Simulation summary

| Formula | Symmetry | System | Functional | Remark | Result |
|---|---|---|---|---|---|
| Rb₂LiAlF₆ | P-3m1 | - | HSE06+BSE | - | binding energy of the lowest direct exciton 1.847 eV; energy of the lowest bright exciton 7.674 eV; refractive index at 589 nm with excitons 1.435 |
| La₈Se₃S₉ | Pm | - | DFT (LDA) | - | theoretical band gap 0.75 eV |
| ScPtGa | P63/mmc | on the lattice of TiPtGa | DFT-PBEsol | without LO-TO splitting | highest zone-center phonon frequency 311 cm⁻¹ |
| CaLaZnNbO₆ | P1 | - | SevenNet-0 (machine-learned potential) | - | volume 12.9 Å³ per atom |